Computed values

β-Si3N4 (P63/m), interstitial Ag, charge 0, spin 1/2, about C3h symmetry, nucleus: Ag with 9 N at 2.53 to 2.86 Å and 3 Si at 2.71 Å, part of the defect and with the most spin by r²SCAN on HSE06 geometries (remark: transition-metal guests' couplings missed their lab check; the orbital term is left out, and may be large) → ¹⁰⁷Ag dipolar hyperfine coupling T (A_∥ = a_iso + 2T) -1.84 MHz